[DFT-r2SCAN] Pb2B5O9Br (space group Pnn2): hydrostatic bulk modulus = 71.3 GPa
[DFT-r2SCAN] Hf3RuAl3Ge2 (space group P-62m): hydrostatic bulk modulus = 143 GPa
[DFT-r2SCAN] Ti3CoPt2 (space group P4/mmm): hydrostatic bulk modulus = 153 GPa
[r²SCAN+rVV10] Sc12Ir3Br16 (space group P-1): hydrostatic bulk modulus = 14.2 GPa
[DFT-r2SCAN] CuAl5Se8 (copper aluminum selenide) (space group C2): hydrostatic bulk modulus = 45.3 GPa
[DFT-r2SCAN] Ba2Ge (barium germanide) (space group Pnma): hydrostatic bulk modulus = 23.4 GPa
[DFT-r2SCAN] Ba4TiIr3O12 (barium titanium iridium oxide) (space group R-3m): hydrostatic bulk modulus = 140 GPa
[DFT-r2SCAN] K2SrV4O12 (potassium strontium vanadium oxide) (space group P4/nbm): hydrostatic bulk modulus = 43.3 GPa
[DFT-r2SCAN] La4ScIn3 (space group I4/mmm): hydrostatic bulk modulus = 34.0 GPa
[DFT-r2SCAN] ordered Hf0.25Zr0.75O2 (space group P-1): hydrostatic bulk modulus = 180 GPa
[DFT-r2SCAN] Y2Ti4O11 (space group C2/c): hydrostatic bulk modulus = 135 GPa
[DFT-r2SCAN] monoclinic Ti3Bi4O12: hydrostatic bulk modulus = 83.1 GPa